Computed values

Within r2SCAN, TaCrSi (Pnma) (spin-unpolarized) is found to have a density of 10.47 g/cm³, an atomization energy per atom of 5.76 eV per atom and an electronic DOS g(EF) of 0.87 per eV per atom.